Calculations on an O vacancy holding two H (charge +2) in amorphous InGaZnO4 (cooled at 270 K/ps) with DFT (r2SCAN) (remark: not checked against measurements; a learned potential made the glass; without the cell's charged background, about 0.2 eV higher per unit of positive charge; with the core hole its sign may differ; some sites include a lasting rearrangement of the glass) yield a site-averaged initial-state chemical shift of the O 1s binding energy (mean for O up to 4 Å from the defect, OH groups excluded, relative to their own defect-free values, 8 defect sites) of 0.15 eV, a lowest of 8 per-site averages of the initial-state O 1s XPS binding energy shift for non-hydroxyl oxygen within 4 Å of the defect, with respect to the same atoms in its absence of 0.05 eV and an initial-state O 1s BE shift (avg. over non-OH O within 4 Å of the defect vs. same atoms without it, max. of 8 sites) of 0.30 eV.